HSE06+D3(BJ) gives InGa3S4 (space group R3m) a calculated electronic band gap of 2.2 eV.